According to r2SCAN+U, In2CrVO6 in R3 has a volume of 11.2 Å^3/atom. According to DFT (r2SCAN), Hf6ZrNb in Amm2 has a mean Bader basin volume V_Bader of Hf of 21.6 Å^3, a mean Bader basin volume V_Bader of Zr of 18.8 Å^3 and a mean Bader basin volume V_Bader of Nb of 26.9 Å^3. According to DFT (r2SCAN), La3O3Se in R-3 has a valence-band separation E_v1 − E_v2 of 2.94 eV. According to r2SCAN+rVV10, CsLa3CBr6 in C2/m has a volume of 33.3 Å^3/atom. According to DFT (r2SCAN), AgO6RuTe in P-31c has a m_e* of 2.00 m_e. At the r2SCAN+rVV10 level, C26H28Cl2CuN4O8 in P-1 shows an energy above hull (E_hull) of 183 meV per atom, a cohesive energy of the solid of 4.90 eV/atom and a D_calc of 1.73 g/cc. At the DFT (r2SCAN) level, La2Ni3 in Cmcm shows an electron occupation of the 5d subshell per lanthanum atom of 2.3, an occupied La 5d band centre relative to E_F of -2.24 eV, an electron occupation of the 4f subshell per lanthanum atom of 0.2, an occupied La 4f band centre relative to E_F of -1.74 eV, an electron occupation of the 3d subshell per nickel atom of 8.9 and an occupied Ni 3d band centre relative to E_F of -1.94 eV. According to r2SCAN+rVV10, AsCl6CsGe in P312 has a m_e* (∥ ab) of 1.1 m_e and an electron m* (∥ c) of 2.4 m_e. At the r2SCAN+U level, K2Mn2O21P6Sr3 in P2_1 shows a d_NN(P–O) of 1.50 Å, a d_NN(Mn–O) of 2.04 Å, a d_NN(Sr–O) of 2.45 Å and a d_NN(K–O) of 2.70 Å. At the DFT (r2SCAN) level, Na2CoCuH6 in P-3m1 shows an energy above hull (E_hull) of 0.0 meV per atom, a cohesive energy of the solid of 2.69 eV/atom and a D_calc of 2.88 g/cc. According to DFT (r2SCAN), HfTa5C6 in C2/m has a mean Bader basin volume V_Bader of Hf of 10.4 Å^3, a mean Bader basin volume V_Bader of Ta of 10.8 Å^3 and a mean Bader basin volume V_Bader of C of 11.8 Å^3. According to DFT (r2SCAN), Cu9Ni2Y3 in Immm has a D(E_F) of 0.46 per eV per atom. At the hybrid DFT (HSE06) level, Br2IIn3 in I4/mmm shows a calculated lowest direct bandgap of 1.26 eV, a calculated band gap with SOC of 1.21 eV and a calculated spin-orbit-corrected direct band-gap energy of 1.21 eV. According to DFT (r2SCAN), Bi2CaO5 in Cmcm has a small-sphere absorption in water over the 400–700 nm range of 7.9 μm²/μm³ and a small-sphere absorption in water over the 700–1350 nm range of 23 μm²/μm³. According to DFT (r2SCAN), CaGe3Ni5 in P4/mbm has a product of resistivity and electron mean free path along the least favourable axis of 49.5 ×10⁻¹⁶ Ω m². According to DFT (r2SCAN), PPaS in I4/mmm has a shortest P–P distance of 2.73 Å, a d_NN(Pa–P) of 2.80 Å and a d_NN(Pa–S) of 2.86 Å. According to r2SCAN+U, SrV2(P2O7)2 in P-1 has a mean atoms-in-molecules (AIM) charge on Sr of 1.73 e, a mean atoms-in-molecules (AIM) charge on V of 2.07 e, a mean atoms-in-molecules (AIM) charge on P of 3.89 e and a mean atoms-in-molecules (AIM) charge on O of -1.53 e. According to r2SCAN+U, O6Rb2TaU in Fm-3m has a d_NN(Ta–O) of 2.01 Å, a d_NN(U–O) of 2.18 Å and a d_NN(Rb–O) of 2.96 Å. At the r2SCAN+rVV10 shifted to the HSE06 gap level, S2Se2Te3Y4 in C2/m shows a calculated absorption onset relative to the band gap of 0.05 eV, a threshold energy for direct absorption of 10 per micrometer of 2.80 eV, a coefficient of direct absorption for 589 nm light of 0.00 per μm and a photovoltaic efficiency limit of a 0.5 μm film from direct optical transitions of 18.8 %. According to r2SCAN+rVV10, C10H18P2Pb in C2/c has a mean Bader basin volume V_Bader of Pb of 32.6 Å^3, a mean Bader basin volume V_Bader of C of 9.4 Å^3, a mean Bader basin volume V_Bader of P of 22.8 Å^3 and a mean Bader basin volume V_Bader of H of 6.9 Å^3. According to DFT (r2SCAN), AgS6Ta3 in P6_3/mcm has a B_0 of 65 GPa. At the DFT (r2SCAN) level, Co2VSi in P4/mmm shows a d_NN(Co–Si) of 2.31 Å and a d_NN(Co–V) of 2.58 Å. According to r2SCAN+rVV10, Br8Ge2PuTl in P-1 has a saturation magnetic polarisation J_s of 0.14 T. According to DFT (r2SCAN), LaRu2GeN in Cmcm has a real part ε_1 of the complex permittivity for 633 nm light of 2.3 and a dielectric loss factor ε″ at 633 nm wavelength of 22. According to hybrid DFT (HSE06), C12H8Cl2N4Ni in Fdd2 has a calculated bandgap energy of 3.41 eV. According to DFT (r2SCAN), Nb5Ga2Al in I4/mcm has an imaginary part of the dielectric constant due to interband transitions at 3 eV of 20 and an imaginary part of the dielectric constant due to interband transitions at 5 eV of 7.9. At the DFT (r2SCAN) level, Fe3Si in Immm shows a D(E_F) of 0.51 per eV per atom. According to hybrid DFT (HSE06), Rb4CeNp3S8 in R-3m has a calculated bandgap energy of 1.52 eV. At the DFT (r2SCAN) level, Ca3Cu in Pnma shows a mean atoms-in-molecules (AIM) charge on Ca of 1.02 e and a mean atoms-in-molecules (AIM) charge on Cu of -3.07 e. At the r2SCAN+U level, FeInLa2O6 in P2_1/c shows a DOS effective mass m_d* of the conduction band of 14 m_e, a 300 K effective density of conduction-band states N_C of 1.3e+21 cm⁻³, an E(next same-spin CB) − E(lowest CB) of 0.00 eV, a hole effective mass m_h* of 1.3 m_e, a density-of-states mass m_d* for holes of 2.5 m_e and a 300 K effective density of valence-band states N_V of 9.9e+19 cm⁻³. According to DFT (r2SCAN), Au9LaPt3 in C2/m has a small-sphere absorption in water over the 400–700 nm range of 16 μm²/μm³ and a small-sphere absorption in water over the 700–1350 nm range of 5.0 μm²/μm³. At the r2SCAN with spin–orbit coupling level, Br3CrFr in C2/m shows a MAE per unit volume of 0.17 MJ/m³ and a magnetocrystalline anisotropy energy of 0.17 meV per magnetic atom.